Computed values

| Compound | Space group | Theory | Remark | ΔEf [eV/atom] |
|---|---|---|---|---|
| Cr2VS6 | P-31m | LDA | doubtful: it includes the strain energy of another functional's geometry | -0.85 |